Computed values

According to rev-vdW-DF2, LaFCl2 (R3m) has a m_h* (harmonic average over directions) of 1.117 m₀.

At the mBJ level, ScInAl2N4 (C2/m, no. 12) (remark: doubtful) shows a m_h* (harmonic average over directions) of 0.819 m₀.

At the TASK level, C4H4Cl2 (P-1, no. 2) (at 6 GPa) shows a m_h* (harmonic average over directions) of 1.766 m₀.

At the PBEsol level, LaAlTiO5 (C2/c, no. 15) (-3% biaxial strain in the (001) plane) shows a m_h* (harmonic average over directions) of 2.709 m₀, an E(ε) − E(0) of 19.40 meV/atom and a ⟨σ_∥⟩ (tension positive) of -8.368 GPa.

According to PBEsol, Ga5P3Se3 (Pmm2, no. 25) has a m_h* (harmonic average over directions) of 0.455 m₀.

At the PBEsol level, Mg2Cd3S4Se (Imm2, no. 44) shows a m_h* (harmonic average over directions) of 0.435 m₀.

At the PBEsol level, CsCuF6 (R-3) (+1% biaxial strain in the (10-10) plane) (remark: doubtful) shows a m_h* (harmonic average over directions) of 8.972 m₀.

According to PBEsol, BiGaWO6 (P312) has a m_h* (harmonic average over directions) of 0.559 m₀, a Hill shear modulus of 61.69 GPa, an E_VRH of 162.0 GPa, an elastic stiffness coefficient c11 of 267.5 GPa, an elastic stiffness coefficient c12 of 129.4 GPa and an elastic stiffness coefficient c13 of 98.48 GPa.

According to PBEsol, Al4SnGeTe2 (I-4) (+1.2% uniaxial strain along [110]) has a m_h* (harmonic average over directions) of 0.183 m₀, an E(ε) − E(0) of 0.845 meV/atom and a σ (uniaxial, tension positive) of 0.823 GPa.

At the PBEsol level, BaPdS2 (Cmcm, no. 63) (-2% biaxial strain in the (001) plane) (remark: doubtful) shows a m_h* (harmonic average over directions) of 1.062 m₀.

At the HSE06 level, Cd2MoWO8 (I-4, no. 82) (remark: doubtful) shows a m_h* (harmonic average over directions) of 2.627 m₀.

At the r2SCAN level, BaSr2MgTe4 (Imma) shows a m_h* (harmonic average over directions) of 0.366 m₀ and an energy measured from that of the P2/m ordering with an unlike-pair fraction of 46% of 0.06 meV/atom.

According to HSE06, Mg6SnO8 (Fm-3m) (-0.75% biaxial strain in the (001) plane) (remark: doubtful) has a m_h* (harmonic average over directions) of 1.522 m₀.

According to TASK, Au4Hf2Se5S (Pm) has a m_h* (harmonic average over directions) of 0.397 m₀ and a median of the optical transition energies of 3.725 eV.

According to r2SCAN, ordered In0.5Al0.5P (P-4m2, no. 115) has a m_h* (harmonic average over directions) of 0.283 m₀.

At the r2SCAN level, Ge7S2SeTe4 (R3m, no. 160) (+0.8% biaxial strain in the (0001) plane) shows a m_h* (harmonic average over directions) of 0.385 m₀, an E(ε) − E(0) of 0.885 meV/atom and a ⟨σ_∥⟩ (tension positive) of 0.736 GPa.

According to vdW-DF-cx, BaGa2In2O7 (R32, no. 155) (remark: doubtful) has a m_h* (harmonic average over directions) of 6.401 m₀.

At the r2SCAN+rVV10 level, TlH2N (P2_1/m, no. 11) shows a m_h* (harmonic average over directions) of 0.792 m₀.

According to PBEsol, Mg3ZnPb2S4Se2 (P1) (on the lattice of Mg3ZnCd2S4Se2) has a m_h* (harmonic average over directions) of 0.899 m₀.

At the r2SCAN level, BaCaGeS4 (P2_1/m, no. 11) shows a m_h* (harmonic average over directions) of 0.791 m₀.

According to LDA, hexagonal diamond Si (P63/mmc) (+2.25% shear strain between [11-20] and [0001]) (remark: doubtful: the gap is so narrow that the bands may be inverted) has a m_h* (harmonic average over directions) of 0.268 m₀. In the lab, unstrained Si (Fd-3m) shows a hole mass of 0.55 m_e.

At the mBJ level, Mg2SnSi2O8 (C2/m, no. 12) (on the lattice of Mg2SnGe2O8) (remark: doubtful) shows a m_h* (harmonic average over directions) of 3.008 m₀.

According to r2SCAN+SOC, Ca2TeF2 (P-3m1, no. 164) (remark: doubtful) has a m_h* (harmonic average over directions) of 0.585 m₀.

According to PBEsol, orthorhombic lanthanum tantalate (+1.5% shear strain between [001] and [100]) (remark: doubtful) has a m_h* (harmonic average over directions) of 2.330 m₀.

According to r2SCAN, Ag4Cd2SnGeS8 (Pm, no. 6) (at 3 GPa) has a m_h* (harmonic average over directions) of 0.469 m₀.

According to MS0, AgCdAlTe3 (Cm, no. 8) (+0.8% biaxial strain in the (001) plane) (remark: doubtful) has a m_h* (harmonic average over directions) of 0.648 m₀.

At the r2SCAN level, Zn3P2O8 (P-1, no. 2) (-2.25% uniaxial strain along [010]) shows a m_h* (harmonic average over directions) of 1.722 m₀, an E(ε) − E(0) of 1.341 meV/atom and a σ (uniaxial, tension positive) of -1.656 GPa.

At the r2SCAN level, Cd3SbI3 (Pm) shows a m_h* (harmonic average over directions) of 0.257 m₀.

At the GLLB-SC level, Na2Ta2Se3S (P3m1) (+2% biaxial strain in the (0001) plane, other dimensions held) shows a m_h* (harmonic average over directions) of 0.791 m₀.

At the N12 level, Ba2AuP (R3m, no. 160) (remark: doubtful) shows a m_h* (harmonic average over directions) of 2.352 m₀.

According to PBEsol, Pb2NaCuS2F2 (P-4m2, no. 115) has a m_h* (harmonic average over directions) of 1.089 m₀.

According to MGGAC, LaTeF (P4/nmm) has a m_h* (harmonic average over directions) of 0.438 m₀.